First-principles data

Crystal & Space group & Case & Method & Remark & Result \\
\hline
Hg$_2$Zn$_3$S$_4$Se & I$\bar{4}$m2 & - & DFT-r2SCAN & - & calculated minimum direct band gap 0.709 eV \\
Ga$_2$AlInAs$_3$Sb & Cm & (100)-plane biaxial strain: +2%, cell clamped out of plane & DFT-PBEsol & without LO-TO splitting & maximum zone-center phonon frequency (no LO-TO splitting) 328 cm-1 \\
As$_2$Sb$_2$S$_3$Se$_3$ & R3m & - & rVV10 & - & volume 24.6 Å^3/atom \\
Mo3Au2 & I4/mmm & on the lattice of Ta3Au2 & PBEsol+DMFT & - & maximum PM-phase persistent d-shell moment 0.140 μB; maximum equal-time d-shell moment 1.795 μB; mass enhancement m*/m 1.121 \\